Computed values

monoclinic BaAgAuF6 (space group C2)
functional: HSE06 hybrid DFT
remark: doubtful: this method may have relaxed the cell to another structure than the given one
calculated lowest direct bandgap: 2.732 eV

rhombohedral Y2RuCo3 (space group R-3m)
functional: r2SCAN meta-GGA
formation energy from the elements: -0.2 eV per atom

triclinic Cu4Zn2Si2Se5S3 (space group P1), +4.5% shear strain between [001] and [100]
functional: r2SCAN meta-GGA
⟨d_NN⟩: 2.251 Å
minimum first-shell distance around Cu: 2.255 Å
longest Cu bond length in the first coordination shell: 2.446 Å

triclinic Cd2Zn4SeS5 (space group P1), +2% uniaxial strain along [001]
functional: r2SCAN+SOC
calculated energy band gap: 1.9 eV